{"formula": "ordered Sn0.2Si0.8C", "sg": "I-4, No. 82", "xc": "PET-OMat-S (machine-learned potential)", "elastic stiffness constant C44 [GPa]": 197.2, "isotropic Poisson ratio (VRH)": 0.175, "calculated Vickers hardness (empirical relation) [GPa]": 23.39, "v_L (polycrystal) [km/s]": 9.654, "speed of sound (shear waves, polycrystal) [km/s]": 6.061, "θ_D from the mean sound velocity [K]": 881.1}
{"formula": "Bi5SbSe6", "sg": "P3m1", "xc": "SevenNet-0+D3(BJ) (machine-learned potential)", "minimum optical phonon frequency ω_min at the Γ point (imaginary modes negative) [1/cm]": 18.26}
{"formula": "HgInAlTe4", "sg": "I-4, No. 82", "xc": "HSE06@PBE", "theoretical VBM–CBM gap [eV]": 1.7}
{"formula": "TaNbO5", "sg": "Pmn2_1, No. 31", "case": "+0.75% biaxial strain in the (010) plane", "xc": "GGA-PBEsol", "E(ε) − E(0) [meV/atom]": 2.059, "average in-plane stress (tensile positive) [GPa]": 3.497}
{"formula": "BiSbTe3", "sg": "R3m, No. 160", "xc": "LDA", "formation energy from the elements [eV per atom]": 0.0}
{"formula": "HfS2", "sg": "P-3m1, No. 164", "case": "on the lattice of HfSe2", "xc": "r²SCAN", "directionally averaged hole effective mass (harmonic mean) [m₀]": 0.978}
{"formula": "4H-Ag", "sg": "P63/mmc", "xc": "GGA-PBEsol", "electronic density of states near the Fermi level (within about 0.2 eV) [states/eV per atom]": 0.273, "Fermi-surface average of v_F [10⁵ m/s]": 13.53, "polycrystalline shear modulus in the Voigt-Reuss-Hill approximation [GPa]": 34.36, "Young's modulus E in the Hill approximation [GPa]": 93.96, "elastic stiffness constant C11 [GPa]": 162.6, "elastic stiffness constant C12 [GPa]": 103.0, "lab value": "Ag (Fm-3m): shear modulus 28 GPa (single crystal), Young's modulus 80 GPa (bulk)"}
{"formula": "CdTe", "case": "+1% uniaxial strain along [001], other dimensions held", "xc": "GW (G0W0 from PBE)", "theoretical VBM–CBM gap [eV]": 1.2, "lab value": "unstrained CdTe (F-43m): band gap 1.44 eV (298 K)"}
{"formula": "ordered Hf0.5Zr0.5Ni3", "sg": "P-6m2, No. 187", "case": "+2% uniaxial strain along [11-20]", "xc": "GGA-PBE", "remark": "doubtful", "mean transverse strain ε_trans [%]": -0.602}
{"formula": "HfTi2N3", "sg": "C2/m, No. 12", "xc": "PET-OMat-S (machine-learned potential)", "formation energy from the elements [eV per atom]": -1.8}
{"formula": "SnSSe", "case": "two-dimensional (2D) nanosheet, +1.2% uniaxial strain along a shortest lattice vector", "xc": "r²SCAN", "directionally averaged hole effective mass (harmonic mean) [m₀]": 0.425, "E(ε) − E(0) [meV/atom]": 1.165, "uniaxial stress (tension positive) [N/m]": 0.780}
{"formula": "Sc2Te3", "case": "two-dimensional (2D) nanosheet, +2% uniaxial strain along a shortest lattice vector, other dimensions held", "xc": "HSE", "electron affinity χ [eV]": 4.4}